Simulation summary

| compound | system | theory | remark | final-state (screening) part of the Al 2p3/2 shift (relative to the substrate's own line) [eV] |
|---|---|---|---|---|
| OH/H₂O-terminated AlN(0001) (3:1, one adsorbate on each top Al atom) | surface Al atom (bonded to O and 3 N; 1.8 Å below the surface's top heavy atom; one of 12 alike) | r²SCAN ΔSCF on r²SCAN+rVV10 geometries | its lab check passed, but had no case like this; the slab has an unscreened polarization field; the surface is metastable, as it has a lower form | 0.27 |